formula  symmetry  system  functional  result
Tb4Bi3  I-43d  (110) surface, ending in Bi over Tb and, on the other side, ending in Tb over Bi  r²SCAN+rVV10  surface energy averaged over both terminations 1.09 J/m^2; tensile surface stress averaged over both faces and all in-plane directions 0.6 N/m
tetragonal In1 La2 Pd4 Sn3(001) surface  P-4m2  Pd-terminated, with InSn beneath and, on the other side, La-terminated, with Sn beneath  DFT-r2SCAN  surface energy averaged over both terminations 1.19 J/m^2; tensile surface stress averaged over both faces and all in-plane directions -0.5 N/m
CuBSe2  Pna21  Se on B's site, in the growth that favours it most  r²SCAN with HSE06 band edges  formation energy at the VBM for charge state +1 2.02 eV; formation energy at the VBM for charge state 0 2.51 eV; formation energy at the VBM for charge state -1 3.36 eV; formation energy at the VBM for charge state -2 5.21 eV; formation energy at the VBM for charge state -3 7.15 eV
cubic ordered CdTe0.875Se0.125  F-43m  F on the Te site (FTe), 24g (0.5, 0.25, 0.25), in the defect's most favourable growth limit  r²SCAN+rVV10 with HSE06 band edges  E_form (E_F at midgap) 1.19 eV